## Cs3ScCl6 in Fm-3m
PBE results
magnetic moment per atom: 0.00 Bohr magnetons per atom